Computed values

r²SCAN predicts that an O atom (of a hydroxyl; neighbours Zn at 2.03 Å (which has 5 O), Zn at 2.05 Å (4 O), Zn at 2.18 Å (6 O); H at 0.971 Å; 0.97 Å from the defect) at interstitial H (charge -1; as a hydroxyl; nearest metals Zn at 2.4 Å, Zn at 2.5 Å, Zn at 2.5 Å, Zn at 2.6 Å and In at 3.0 Å) in amorphous indium zinc oxide with an atomic In:Zn ratio of 2:1 (remark: such values missed their lab check; a learned potential made the glass; it may ionize in a larger cell; metals trap two of the electrons, and in HSE06 such forms are almost never as stable as charge +1) has a quadrupole coupling C_Q of ¹⁷O of -5.70 MHz and a field-gradient asymmetry η of 0.49.

r²SCAN predicts that a normal C–C bond with one extra F close to the SiO2/4H-SiC interface on the polar faces (model 4) (4H-SiC(0001) Si-face/SiO2, interface no. 1, 1.1 Å on the semiconductor side) (remark: one site in one model; the passivant doesn't stay bonded at the defect; its depth differs with its charge; not checked against measurements) has a passivation reaction energy (negative if exothermic) exchanging atoms with F2 molecules (Fermi level at mid-gap of 4H-SiC) of -1.96 eV and a passivation reaction energy (negative if exothermic) from HF, releasing 1/2 H2 (Fermi level at mid-gap of 4H-SiC) of 0.86 eV.

r2SCAN+rVV10 predicts that the reaction Ni* + 2 F* + pyridine(g) → Ni vacancy + NiF2(py)(g) (py = pyridine) at a top Ni atom (originally bonded to 5 F) on NiF2(110) (1.20 nm² cell) (remark: not checked against measurements) has an overall reaction energy per atom removed of 4.10 eV.

r2SCAN+rVV10 on rescaled PBEsol geometries predicts that adsorbed atomic F on the (110) surface of RuAl (Pm-3m) (unreconstructed, with the step along [1-11], on the vicinal (5 4 -1) surface with terraces 10.9 Å wide, one F per 10.3 Å of step, with F in the terrace's middle, bonded to 1 Al of the terrace and 1 Ru of the terrace) (remark: not checked against measurements; run without spin, though a magnetic state may lie lower) has an energy relative to its best terrace site of 0.00 eV.

ωB97M-V/SMD//B3LYP-D4 gives the reaction of OH⁻ with SiF3-CH2OH in water that breaks the Si-C bond (cluster model of an as-made or post-plasma low-k film) (microsolvated by 3 extra waters, 1 mol/L etchant, associative route) (remark: this method missed its lab check) a Gibbs energy of the reactant complex relative to the separated reactants (25 °C) of 8.1 kJ/mol, a Gibbs energy of the first transition state relative to the separated reactants (Si-O forms and H transfer, 25 °C) of 18.3 kJ/mol, a Gibbs energy of the intermediate relative to the separated reactants (adduct, 25 °C) of -75.7 kJ/mol, a Gibbs energy of the second transition state relative to the separated reactants (Si-O forms, Si-C breaks and H transfer, 25 °C) of 63.1 kJ/mol and a Gibbs energy of the product complex relative to the separated reactants (25 °C) of -181.5 kJ/mol.

HSE predicts that a complex of a F-for-O substitution and a Mg-for-Ti substitution in antiferrodistortive SrTiO3 (charge 0, spin 1/2, on the O site with 4 Sr and 2 Ti at a mean 2.49 Å, about C1 symmetry, nucleus: O with 2 Ti at 1.93 to 2.00 Å and 2 Sr at 2.65 to 2.74 Å, 2.68 Å from the atom with the most spin) (remark: this charge is never the stable one; some of the distortion may be the host's own) has a principal ¹⁷O hyperfine value (smallest in size) of 0.92 MHz, a principal ¹⁷O hyperfine value (middle in size) of 1.24 MHz, a principal ¹⁷O hyperfine value (largest in size) of -29.5 MHz and a core-polarization part of the isotropic ¹⁷O hyperfine coupling of 8.75 MHz.

r2SCAN molecular dynamics predicts that the recoil ejection of Si(CH3) from the surface of α-cristobalite SiO2(101) with 4.9 Si-CH3 per nm² (single-trajectory MD, 27.35 eV recoil of the whole Si(CH3) group along the outward surface normal, 3 Si-O bonds to the surface, Si 2.42 Å below the highest atom, 1.63 nm² cell, 0 K, departing fragment including ligands taken along by the kicked atoms and excluding any that broke off) has a magnetic moment within the departing fragment's atomic spheres (at 259.41 fs) of 0.00 μB and a magnetic moment within the departing fragment's atomic spheres (at 302.91 fs) of 0.00 μB.

r²SCAN predicts that Cr diffusion via vacancies in ScAl intermetallic (Pm-3m) (replacing scandium, with a scandium-site vacancy as its partner) has a Bader charge of Cr (in the lowest state) of -0.17 e, a magnetic moment of Cr (in the lowest state) of 3.51 μB, a relaxation volume (in the lowest state) of -17.4 Å³, a shortest Cr-Al distance (in the lowest state) of 2.73 Å and a shortest Cr-Sc distance (in the lowest state) of 3.31 Å.

LDA gives SnS-type PbGeSe2 monolayer with upper Ge–Se and lower Pb–Se sublayers, uncharged 180° domain wall (started on a row with a lower metal, two walls per 10 cells) (remark: not checked against measurements; the wall may be at a saddle, and functionals differ widely) a wall energy (negative if stripes are preferred) of 34.78 meV/Å, a wall width (from the steepest gradient between rows) of 4.7 Å and a peak polar displacement between the walls as a share of the uniform layer's of 1.02.

r2SCAN on HSE06 geometries gives an In-for-Hf substitution in hafnium oxide HfO2 (Pca2_1) (charge 0, spin 1/2, about C1 symmetry, nucleus: Hf with 7 O at 2.04 to 2.22 Å, 2.04 Å from the atom with the most spin) (remark: a lower, rearranged state exists; the electron may be partly the host's own) a net spin on the atom (in its Voronoi cell) of -0.016 electrons.

DD-PBE0 on HSE06 geometries gives a complex of Ge on a lattice site and N on a lattice site in diamond (C) (q = 0, S = 1/2, approximate Cs symmetry) a net spin on all the C atoms of 0.81 electrons, a net spin on all the Ge atoms of 0.00 electrons and a net spin on all the N atoms of 0.19 electrons.

DD-RSH-CAM gives a Rh-for-La substitution in rhombohedral LaAlO3 (R-3c) a zero phonon line (electron capture at charge 0) of 3.26 eV, a relaxation energy (electron capture at charge 0) of 1.51 eV, a mean phonon energy (electron capture at charge 0) of 84 meV, a lower bound on the Huang Rhys factor (electron capture at charge 0) of 18.0, a classical barrier to nonradiative capture (electron capture at charge 0) of 0.51 eV and an emission peak if radiative (electron capture at charge 0) of 1.76 eV.

TASK on r2SCAN geometries gives Si-doped BP (F-43m, 6.25% of B sites substituted, 2.7×10²¹ cm⁻³) (neutral dopants arranged periodically, fixed undoped r2SCAN cell, without spin-orbit interaction) (remark: the same calculation in HSE06 missed its lab check) a computed change in the band gap on doping (between the host-like band edges) of -0.128 eV.

PBEsol + harmonic transition-state theory on rescaled r2SCAN geometries and vibrations predicts that migration of the S interstitial in Ti (P6_3/mmc) (fast-diffusion direction, which lies in the (001) plane, H2S/H2 atmosphere at 1 bar per gas, dilute-limit model excluding compound formation) (remark: not checked against measurements; beyond the dilute limit, so only a formal value) has a log10 of the permeability in atoms/(m s) (100 °C) of 31.3, a log10 of the permeability in atoms/(m s) (400 °C) of 26.3 and a log10 of the permeability in atoms/(m s) (800 °C) of 24.1.

HSE06 on r2SCAN+rVV10 geometries gives vacancy-compensated antipolar Pbca-Hf0.5Zr0.5O2 (3.12 cation% Al, 3.12 cation% Sc, 1.56% of O sites vacant) (fully relaxed, single Hf15Zr15AlScO63 SQS) (remark: not checked against measurements) an energy relative to the polar Pca21 phase of -3.4 meV per formula unit.

transition-state theory on r2SCAN+rVV10 gives the reaction N-H* + Mn(iPr-amd)2 → N-Mn(iPr-amd)* + HiPr-amd (first ligand exchange; iPr-amd = N,N'-diisopropylacetamidinato) on β-Si3N4(0001) with 6.0 NH2 and 6.0 NH per nm² (1.50 nm² cell) (remark: this method missed its lab check on barriers; a higher saddle may lie on the way; the products lie above the transition state) a log10 of the rate constant of crossing the barrier in s⁻¹ (from the adsorbed state, 100 °C) of 8.3, a log10 of the rate constant of crossing the barrier in s⁻¹ (from the adsorbed state, 200 °C) of 9.2, a log10 of the rate constant of crossing the barrier in s⁻¹ (from the adsorbed state, 300 °C) of 9.9 and a log10 of the rate constant of crossing the barrier in s⁻¹ (from the adsorbed state, 400 °C) of 10.3.